Simulation summary

Li7BiO6 (space group R3m) | r²SCAN, averaged at 300 K | mean hole mass: 2.02 mₑ
CaAl$_{2}$O$_{4}$ (space group P2$_{1}$/c) | a learned potential, harmonic, on a structure that the potential relaxed and DFT didn't | lowest optical phonon at Γ (negative if imaginary) by a learned potential: 76 cm⁻¹ | highest phonon at Γ without the LO shift by a learned potential: 907 cm⁻¹ | lowest phonon among the waves that double the cell (negative if imaginary) by a learned potential: 57 cm⁻¹ | top of the phonon spectrum by a learned potential: 953 cm⁻¹ | mean phonon frequency by a learned potential: 448 cm⁻¹ | ratio of the lowest phonon gap's upper edge to its lower (1 if there is no gap) by a learned potential: 1.06
MoNi$_{3}$Al$_{4}$ (space group Im$\bar{3}$m) | a learned potential, quasi-harmonic to first order, on a structure that the potential relaxed and DFT didn't | mean linear thermal expansion at 300 K by a learned potential: 10.5 10⁻⁶/K | mean linear thermal expansion from 300 to 1000 K by a learned potential: 11.4 10⁻⁶/K | mean Grüneisen parameter at 300 K by a learned potential: 1.75 | thermal pressure coefficient at 300 K by a learned potential: 5.01 MPa/K | thermal expansion along a at 300 K by a learned potential: 10.5 10⁻⁶/K | thermal expansion along b at 300 K by a learned potential: 10.5 10⁻⁶/K
Ti$_{2}$C (space group Fd$\bar{3}$m) | PBEsol | mean linear thermal expansion at 300 K in the full quasi-harmonic approximation by PBEsol: 4.5 10⁻⁶/K | share of the other modes' expansion at 300 K that stiffening modes cancel, by PBEsol: 0.0 % | mismatch with 8 × 10⁻⁶/K of the mean linear thermal expansion from 300 to 1000 K by PBEsol: 2.7 10⁻⁶/K
BaZnSi$_{2}$O$_{6}$ (space group C2/c) | r2SCAN | mean electron mass: 0.42 electron masses
CsBiF$_{4}$ (space group P2$_{1}$/c) | HSE06 with spin-orbit coupling | spin splitting at the conduction edge in HSE06: 0.000 meV | band gap with spin-orbit coupling in HSE06: 5.69 eV | spin splitting at the valence edge in HSE06: 0.000 meV | Rashba coefficient of the conduction edge in HSE06: 0.00 eV Å | Rashba coefficient of the valence edge in HSE06: 0.00 eV Å | excess of the least direct gap over the band gap with spin-orbit coupling in HSE06: 0.04 eV
NaBeBN$_{2}$ (space group Fmmm) | HSE06 | calculated band gap: 4.46 eV
GeSi$_{2}$O$_{6}$ (space group C2), temperature: 300 | r2SCAN | share of the heat-carrying phonons' scattering that is by four-phonon collisions at 300 K by the Boltzmann equation in r2SCAN: 29 % | free path beyond which half of the heat is carried at 300 K by the Boltzmann equation in r2SCAN: 27.1 nm
Ac$_{2}$Hg$_{2}$TlGa$_{5}$ (space group P$\bar{4}$m2) | PBEsol | density: 10.16 g/cm³ | states at Fermi level: 0.15 per eV per atom
NbSCl (space group P6$_{3}$mc) | vdW-DF-cx | energy of formation: -1.36 eV per atom
KLiCa$_{2}$(PO$_{4}$)$_{2}$ (space group P$\bar{3}$) | r2SCAN (remark: without LO-TO splitting) | top optical phonon: 1143 cm⁻¹
LuAgMgCl$_{6}$ (space group P312) | r²SCAN+rVV10 | energy of formation: -2.04 eV per atom
ThRuBi (space group F$\bar{4}$3m) | r²SCAN+rVV10 | density: 11.68 g/cm³ | energy above competing phases: 109 meV/atom | cohesive energy: 5.66 eV/atom | states at Fermi level: 1.40 per eV per atom
Ti$_{2}$ReGa (space group Fm$\bar{3}$m) | phonons alone in r²SCAN, at 300 K | mean free path of electrons at 300 K: 8.2 nm
LuSF (space group P4/nmm), temperature: 300 | r2SCAN | lattice thermal conductivity in its best direction at 300 K by the Boltzmann equation in r2SCAN: 5.08 W/(m K) | lattice thermal conductivity in its worst direction at 300 K by the Boltzmann equation in r2SCAN: 3.71 W/(m K) | ratio of the best direction's lattice thermal conductivity to the worst's at 300 K by the Boltzmann equation in r2SCAN: 1.37 | mean lattice thermal conductivity with one isotope of each element at 300 K by the Boltzmann equation in r2SCAN: 4.63 W/(m K) | mean width of the phonons, as a share of their frequency, in r2SCAN at 300 K: 2.8 % | share of the lattice thermal conductivity that is tunnelling between modes at 300 K by the Boltzmann equation in r2SCAN: 5 %
ZnP$_{2}$ (space group I4$_{1}$22) | r²SCAN+rVV10 | calculated band gap: 1.20 eV [experiment: ZnP2 (β, monoclinic): band gap = 1.6 eV (single crystal, exciton series limit, exciton absorption series)]
Li$_{2}$TiTeO$_{6}$ (space group Pnn2) | HSE06 | energy of formation: -2.06 eV per atom
Ho$_{2}$O$_{3}$ (space group C2/m) | r2SCAN | electronic permittivity: 4.05 | lowest optical vibration at Γ: 70 cm⁻¹ | highest vibration at Γ, with the longitudinal shift: 638 cm⁻¹ | mean frequency of the polar vibrations: 138 cm⁻¹ [experiment: Ho2O3 (phase not stated): electronic permittivity = 3.56 (optical-region permittivity, evaporated thin film, amorphous or polycrystalline)]
BiSbS$_{2}$ (space group R$\bar{3}$m) | the learned potential PET-MAD, at its own relaxed structure and not DFT's | volume in a learned potential, at its own relaxed structure: 27.63 Å³ per atom | formation energy in a learned potential, at its own relaxed structures: -0.118 eV per atom | energy above rivals in a learned potential, at its own relaxed structures: 211 meV per atom
LiCuAl$_{2}$ (space group Cmmm) | a learned potential, on a structure that the potential relaxed and DFT didn't | volume by a learned potential, on a structure that it relaxed and DFT didn't: 15.29 Å³ per atom | formation energy by a learned potential, on a structure that it relaxed and DFT didn't: -0.181 eV per atom | energy above rivals by a learned potential, on a structure that it relaxed and DFT didn't: 28 meV per atom
Na$_{2}$CaB$_{2}$O$_{5}$ (space group C2) | r2SCAN | volume: 12.6 Å³ per atom
Li$_{3}$YBi$_{2}$Se$_{2}$S$_{4}$ (space group P$\bar{3}$m1) | r2SCAN | volume: 22.0 Å³ per atom
Ta$_{2}$O$_{4}$IBr (space group Amm2) | r²SCAN+rVV10 (remark: without LO-TO splitting) | top optical phonon: 826 cm⁻¹
TiGeTe$_{6}$ (space group C2/m) | r²SCAN+rVV10 | calculated band gap: 0.42 eV